First-principles data

polar orthorhombic Hf₀.₅Zr₀.₅O₂ whose cation sites are 6.25% Al and 6.25% Ga, with 3.12% of the O sites vacant to compensate, zero external stress, random alloy modelled by one Hf₁₄Zr₁₄Al₂Ga₂O₆₂ SQS | DFT-PBEsol (remark: not checked against measurements; the polar phase is strongly distorted) | cell length a 5.240 Å | lattice constant b 5.006 Å | lattice constant c 5.047 Å
L12 VIr₃ | RPBE | cell length a 3.8513 Å [measured: a = 3.812 Å (L1_2)]